Computed values

formula	space group	case	functional	remark	result
amorphous phase of In-Ga-Zn-O with 1:3:2 cation stoichiometry	-	Zn atom (bonded to 5 O at 1.88 to 2.29 Å), defect-free, quenched sample 2	HSE06 on r²SCAN geometries	such values missed their lab check; a learned potential made the glass	⁶⁷Zn NMR quadrupolar coupling parameter C_Q -27.3 MHz
Mg in place of Al paired with O in place of N at the 180° domain wall on (10-10) in wurtzite AlN	-	the zigzag inversion boundary IDB*, charge 0, defect at (0.333, 0.667, 0) and (0.333, 0.667, -0.5) of the non-polar parent's cell, one defect per 93 Å² of wall	LDA on r²SCAN+rVV10 geometries	not checked against measurements	E_bind (defect–wall, positive when attractive) -0.026 eV; absolute value of the defect energy difference between the two domains 0.487 eV
dissociation of adsorbed CH2C(O)CHC(CH)O into adsorbed CH2C(O)CHC(C)O and H on Co(0001)	-	-	RPBE//rev-vdW-DF2	not checked against measurements	reaction energy with each species adsorbed separately 0.15 eV
Ge	Fd-3m	Ti on Ge's site at the intrinsic stacking fault on (111), charge 0	PBEsol on rescaled r²SCAN geometries (VASP)	not checked against measurements	E_seg at the site nearest the fault plane, negative for binding -0.201 eV
reaction MoO(PhEt)* → MoO* + PhEt* on Mo(111)	-	PhEt: ethylbenzene	rev-vdW-DF2	-	TS Mo···C distance (bond cleavage) 2.98 angstrom; ν‡ (magnitude of the imaginary frequency, fixed slab) 23 1/cm; net QTAIM charge on the adsorbate in the transition state -1.68 e; ZPE correction to E_a,fwd -0.06 eV
V_O point defect at the 180° DW on (010) in o-HfO2 (Pca2_1)	-	with the tetragonal pattern reversed and the polar layers in register, which is locally Pbca, charge +1, defect at (0.25, 0.75, 0.25) of the non-polar parent's cell, 3-fold O site, one defect per 53 Å² of wall	PBEsol on r²SCAN+rVV10 geometries	not checked against measurements; uncorrected for its images' field, which can attract the wall	E_bind (defect–wall, positive when attractive) 0.002 eV; absolute value of the defect energy difference between the two domains 0.000 eV
the reaction NH3* + O* → NH2* + OH* on Ru/Si-terminated CsCl-type RuSi(110)	-	-	optB88-vdW//rev-vdW-DF2	the same calculation in rev-vdW-DF2 missed its lab check	activation energy relative to the separately adsorbed reactants 0.77 eV
splitting of surface-bound SiH into adsorbed hydrogen and silicon atoms on Cu(111)	-	-	harmonic transition-state theory on RPBE//rev-vdW-DF2	-	log10 of the rate constant of the forward reaction in s⁻¹ at 200 °C 7.9; log10 of the rate constant of the forward reaction in s⁻¹ at 300 °C 8.8; log10 of the rate constant of the forward reaction in s⁻¹ at 400 °C 9.4; log10 of the reverse rate coefficient in s⁻¹ per surface site at 300 °C, for unit coverages of the reacting species 11.5
the second intermediate in the aqueous cleavage of the Zn-O bond of Zn(OH)(H2O)2-OZn(OH)(H2O)2 (a cluster model of an oxide of In, Ga, Zn or Sn, such as IGZO or ITO) by H2PO4⁻	-	3 further explicit waters, etchant at 1 mol/L, a path on which the metal first binds the new group; at this point: with the bond whole and a new group other than water on the metal	ωB97M-V/SMD//B3LYP-D4	-	Wiberg bond index of the Zn–O bond to the leaving group 0.16; central Zn atomic charge (IAO) 1.56 e; IAO charge q(O) of the leaving atom -1.15 e
the gas-phase reaction Al(N(CH3)2)2(MeCp) → AlH(N(CH3)2)2 + cyclo[C(CH2)CHCHCHCH]	-	-	PBE0-D3(BJ)	not checked against measurements	heat of reaction, ΔH, at 298 K 184.3 kJ mol⁻¹; entropy change of the reaction at 298 K and 1 bar 174 J/(mol K)
wurtzite-type GaN with magnesium substituted on 8.33% and germanium on 8.33% of the cation sites	-	stress-free, one quasi-random Ga40Mg4Ge4N48 cell	DFT-r2SCAN	not checked against measurements	a-axis lattice parameter 3.193 angstrom; cell length c 5.194 angstrom
AlN(0001) with θ(NH2) = 0.75 and θ(NH3) = 0.25 per top-layer Al atom	-	reaction N-H* + HfCpCl3 → N-Hf(C5H5)Cl2* + HCl (HfCpCl3 = trichloro(cyclopentadienyl)hafnium), 1.00 nm² cell, gas at 10 Pa	transition-state theory on ωB97M-V//r²SCAN+rVV10	r2SCAN+rVV10 missed its lab check on sticking probabilities; the polar slab has an unscreened field	Arrhenius activation energy referenced to the adsorbed state at 250 °C 1.08 eV; log10 of the rate constant from the adsorbed state in s⁻¹ at 250 °C 0.2; log10 of the reaction probability per surface collision at 250 °C -11.1